Computed values

SnAlTi2 [I-4m2] by r2SCAN => Sn 5p PDOS per atom integrated over occupied states 3.0, barycentre of the filled part of the Sn 5p band referenced to the Fermi energy -3.53 eV